{"formula": "Ga4Te3Se", "case": "sheet", "xc": "DFT (PBEsol)", "E_mix (reference: GaTe and GaSe sheets of the same type) [meV per atom]": 13.12}